Calculated properties

compound & space group & method & RPA underestimation of the cohesive energy [eV atom⁻¹] \\
\hline
Sr2Se3 & P-1 & derived from diffusion Monte Carlo on cohesion (with LDA's fixed nodes) and from the RPA on formation and cohesion (on r²SCAN's orbitals) & 0.22 \\
trigonal selenium & No. 152 & derived from diffusion Monte Carlo on cohesion (with LDA's fixed nodes) and from the RPA on formation and cohesion (on r²SCAN's orbitals) & 0.06 \\